Computed values

Al3P2As in Cm / LAK (remark: doubtful: it includes the strain energy of another functional's geometry) / heat of formation: -0.69 eV per atom
SrCaTiRuO$_{6}$ in Pmmm, No. 47 / SevenNet-l3i5 (machine-learned potential) / heat of formation: -2.42 eV per atom
Pb$_{4}$Hf$_{2}$ZrNbO$_{12}$ in I4/mmm, No. 139 / DFT (PBE) / heat of formation: -2.39 eV per atom
Ba2ZnMoO6 in Fm-3m / DFT (PBE) / heat of formation: -2.34 eV per atom
AgTcO$_{4}$ in I4$_{1}$/a, No. 88 / SevenNet-l3i5 (machine-learned potential) / heat of formation: -1.07 eV per atom
ScSbSe$_{2}$Te in R3m, No. 160 / PET-OMAD-S+D3(BJ) (machine-learned potential) / heat of formation: -0.91 eV per atom
CdBiO$_{2}$Cl in P2$_{1}$/m, No. 11 / MACE-MPA-0+D3(BJ) (machine-learned potential) / heat of formation: -1.42 eV per atom
NiAl$_{2}$ in C2/m, No. 12 / DFT-LDA (remark: doubtful: it includes the strain energy of another functional's geometry) / heat of formation: -0.40 eV per atom
BiPO4 in Cmcm / WC (remark: doubtful: it includes the strain energy of another functional's geometry) / heat of formation: -1.98 eV per atom [expt.: BiPO4 (monoclinic, P21/c): formation enthalpy -1173 kJ/mol]
Sb$_{4}$Se$_{3}$SI$_{4}$ in Pm, No. 6 / SevenNet-0+D3(BJ) (machine-learned potential) / heat of formation: -0.49 eV per atom
cubic ZrN / DFT (PBE) (remark: doubtful: it includes the strain energy of another functional's geometry) / heat of formation: -1.77 eV per atom [expt.: formation enthalpy -365.5 kJ/mol, or -1.894 eV/atom (298 K)]
BaSnPCl in R3m, No. 160, 2D form, 1 layer / rev-vdW-DF2 / heat of formation: -1.17 eV per atom